DFT results

Formula & Space group & Case & Functional & Remark & Net spin moment of the cell [μB] & Largest spin moment on one atom [μB] \\
\hline
chalcopyrite SnMgAs2 & I-42d, #122 & antimony replacing magnesium, 1 in every 8 substituted & TPSS & doubtful & 0.016 & 0.002 \\